At the LDA+U, by the generalised Bloch theorem level, Sr6ZrTi3Tc2O18 (space group C2/m) shows a gain of a spin spiral over the lowest collinear order, by the generalised Bloch theorem of 2.8 meV per magnetic atom and a period of the spin spiral, by the generalised Bloch theorem of 20 Å.